formula  method  remark  κ at room temperature in the Allen-Feldman model [W/m-K]  thermal diffusivity at room temperature [mm²/s]
amorphous Si89C6N5 at 2.272 g/cm³  r2SCAN+rVV10  a learned potential made the glass; this method failed its lab check; its conductivities tend to be low  0.731  0.437